{"formula": "As₂Se₃ glass", "case": "one NH3 molecule, at rest in the deepest energy well of a single cell, centered 2.2 Å from the closest atom of the undisturbed matrix, with a closest contact of 2.38 Å between N and As", "xc": "r2SCAN+rVV10", "remark": "a learned potential made the glass; counted from a lower form of the glass", "QTAIM charge of the molecule [e]": 0.10, "longest molecular bond length [angstrom]": 1.022, "largest atomic displacement u_max (glass atoms only) [angstrom]": 2.51, "glass deformation energy E_def [eV]": 0.25}
{"formula": "unmodified NiAl (110) surface", "case": "ordered monolayer of the thiol C6H6S (R-SH → RS* + ½ H2, R = phenyl), 4.33 molecules/nm², 2 per cell", "xc": "optB88-vdW on rev-vdW-DF2 geometries", "remark": "not checked against measurements; noisy by about 0.05 eV", "bare-surface work function Φ0 [eV]": 4.88}
{"formula": "subsurface interstitial O under the Ru(10-11) surface", "case": "the most weakly bound atom of an adsorbed layer of 10.6 O atoms/nm² (7 per cell), with the others left on the surface, most stable site 2.15 to 4.3 Å deep", "xc": "rev-vdW-DF2", "magnitude of the largest host-atom displacement from all O in the simulation cell [angstrom]": 0.57, "O-induced host strain energy (supercell total for all O atoms) [eV]": 2.97}
{"formula": "hydroxylated (-111)-oriented monoclinic HfO₂ surface with 2.3 × 10¹⁴ terminal and 2.3 × 10¹⁴ bridging OH per cm²", "case": "band of the bend of CH bonded to two C and Hf (mixed with the C-C stretch of CH bonded to two C and Hf; the 4th highest in wavenumber of 6 such; 4 modes per cell) at the reacting site after the step O-H* + HfCp2Cl2 → O-Hf(C5H5)2Cl* + HCl, simulation cell of 1.3 nm²", "xc": "rev-vdW-DF2", "remark": "not checked against measurements; the product may have lower forms", "IIR per cell (E ⊥ surface) [km/mol]": 12}
{"formula": "hydroxylated α-cristobalite SiO₂(101) (single silanols, 4.9 OH/nm²)", "case": "band of the torsion of OH bonded to Si (mixed with the skeletal bend at B bonded to three O; one mode per cell) at the reacting site after the step B-O-H* + Hf(NMe2)4 → B-O-Hf(NMe2)3* + HNMe2 (earlier: BCl3 binds at O-H and loses Cl as HCl, then H2O replaces the grafted group's Cl with OH, releasing HCl (twice)), simulation cell of 1.6 nm²", "xc": "r2SCAN+rVV10", "remark": "such values missed their lab check in r2SCAN+rVV10; the product may have lower forms; less sure, as it couples to atoms that were held", "harmonic frequency [cm^-1]": 758}
{"formula": "near-interface Si dangling bond backed by three O, SiO₂ on Si(110)", "case": "4.3 Å into the amorphous SiO2 from interface 2, total charge 0, reaction: Si-H + HF → Si-F + H2", "xc": "RPBE + transition-state theory with a kT/h prefactor", "remark": "one path at one site in one model; not checked against measurements", "zero-point-corrected log10 of the reverse reaction rate in s⁻¹ at 125 °C": -19.1, "zero-point-corrected log10 of the reverse reaction rate in s⁻¹ at 400 °C": -5.8}
{"formula": "θ_O = 0.5 ML on W(110), threefold hollow sites, (2×1)", "case": "band of the symmetric N-C stretch of CH3 bonded to N (one mode per cell) at the reacting site after the step SiMe3(NMe2) → SiMe3* + NMe2*, simulation cell of 1.1 nm²", "xc": "rev-vdW-DF2", "remark": "the product may have lower forms", "average length of the stretching bonds [angstrom]": 1.476}
{"formula": "reaction Ir(EtCp)(chd)* + O* → Ir(chd)* + cyclo[C(CH2CH3)(O)CHCHCHCH]* on Ir(111) precovered with 7.4 O per nm²", "case": "1.61 nm² cell, chd: 1,3-cyclohexadiene", "xc": "harmonic transition-state theory on optB88-vdW//rev-vdW-DF2", "remark": "the same calculation in rev-vdW-DF2 missed its lab check on clean surfaces' barriers; includes a transfer of charge that depends on the cell, and is probably overstated; an adsorbed state may be short-lived; the path may rise further; only an estimate, as no saddle converged; may be too fast, as any rise to the separated fragments isn't counted", "log10 of the forward rate constant in site⁻¹ s⁻¹ at 200 °C and unit coverages": -2.0, "log10 of the forward rate constant in site⁻¹ s⁻¹ at 300 °C and unit coverages": 0.7, "log10 of the forward rate constant in site⁻¹ s⁻¹ at 400 °C and unit coverages": 2.5}
{"formula": "diamond-cubic Ge", "case": "Cr at a substitutional site (CrGe), at the measured lattice, charge -1, spin 3/2, about C3v symmetry, nucleus: Ge with 4 Ge at 2.45 to 2.46 Å, 3.97 Å from the atom with the most spin, mean of 6 alike", "xc": "HSE06", "remark": "may be spin-contaminated; sensitive to the k-mesh; the isotropic part lacks core polarization", "principal HFCC A(⁷³Ge), smallest in magnitude [MHz]": -0.84, "intermediate-magnitude principal value of the ⁷³Ge hyperfine tensor [MHz]": -1.72, "largest-magnitude principal value of the ⁷³Ge hyperfine tensor [MHz]": -1.86}
{"formula": "transition state for the gas-phase abstraction reaction IrH(CO)₄ + Cl → Ir(CO)₄ + HCl", "case": "doublet PES", "xc": "ωB97X-D3(BJ)", "abs(ν_imag) [cm^-1]": 660, "Ir–Cl bond length (additional bond between the reactants) [angstrom]": 3.00, "Mayer bond order of the additional Ir–Cl bond between the two reactants": 0.25, "Σq_Hirshfeld (atoms of reactant 1) [e]": 0.30, "net unpaired spin population on the atoms from the first reactant": 0.56}
{"formula": "amorphous oxide with a metal composition of In:Ga:Zn = 2:3:1", "case": "O atom (neighbours Ga at 1.84 Å (which has 4 O), Ga at 1.97 Å (5 O), In at 2.09 Å (6 O)), quenched, defect-free, sample ID 8, 1 eV broadening applied, energy calibrant: measured ZnO peak", "xc": "r2SCAN with half a core hole", "remark": "not checked against measurements; a learned potential made the glass", "maximum cross-section σ_max of the 1st of 2 O K-edge absorption peaks [Mb]": 1.18, "O K-edge XANES peak height (absolute cross section, 2nd of 2 peaks) [Mb]": 1.23}
{"formula": "adsorbate-free Si(001)-2×1 with SB steps in the rebonded configuration", "case": "reaction C2H2(g) → C2H2* (addition to dangling bonds; one C atom bonds to each site) at two neighbouring rebonded atoms at a step's foot (bare Si and bare Si), surface supercell of 4.73 nm²", "xc": "r2SCAN+rVV10", "remark": "this method missed its lab check on barriers; a barrierless path may exist; a higher saddle may lie on the way; a lower path may exist; the saddle may be that of another motion; the steps were kept buckled, though a level form with spins is lower in some methods", "energy of the transition state above the separated reactants [eV]": -0.80}